## Al2O3: α-Al2O3 with 1 C, 1 N and 1 H added, and 1 Al removed, in charge state −1, structure c297f9
DFT-r2SCAN results
energy relative to the initial configuration: -8.79 eV

## Ru: the Ru(0001) surface with 1 Cl, 1 O and 2 H added, structure 08bd7f
DFT-r2SCAN results
energy relative to the initial configuration: -0.18 eV

## HfO2: monoclinic HfO2 with 1 Mg and 1 O added, in charge state +2, structure da0940
DFT-r2SCAN results
energy relative to the initial configuration: -0.01 eV

## Si: silicon with 1 Ge and 1 P added, and 3 Si removed, in charge state −2, structure d31964
PBEsol results
energy relative to the initial configuration: -0.72 eV